Simulation summary

bare RuAl(110), surface Ru atom (bonded to 6 Al and 4 Ru, and to 2 C of the adsorbate; 0.1 Å above the adsorbate-free surface's top heavy atom; one of 2 alike) beside intact adsorbed pyrrole, coverage 1.00 per nm² by r2SCAN+rVV10 -> minimum Ru–Al bond length 2.53 Å, maximum Ru–Al bond length 2.69 Å, length of the shortest ruthenium–ruthenium bond 2.96 Å, upper end of the Ru–Ru bond-length range 3.08 Å, shortest surface–adsorbate Ru–C distance 2.17 Å, longest Ru–C bond length to the adsorbate 2.21 Å